Computed values

crystal, space group, case, method, remark, "change in formation energy at a hydrostatic volume change of -1.5% (charge +2, Fermi level at the valence band top) [meV]", "change in formation energy at a hydrostatic volume change of +1.5% (charge +2, Fermi level at the valence band top) [meV]", "change in formation energy at -2% biaxial strain in the (001) plane (charge +2, Fermi level at the valence band top) [meV]", "change in formation energy at +2% biaxial strain in the (001) plane (charge +2, Fermi level at the valence band top) [meV]", "change in formation energy at -1% strain under uniaxial stress along [100] in the most favourable orientation (charge +2, Fermi level at the valence band top) [meV]", "change in formation energy at +1% strain under uniaxial stress along [100] in the most favourable orientation (charge +2, Fermi level at the valence band top) [meV]"
wurtzite gallium nitride, "P63mc, #186", "Mn replacing Ga next to Ge replacing Ga, energetically preferred configuration in each charge state", HSE, the pair may not be bound; not checked against measurements, -9, 8, 177, 86, 70, 4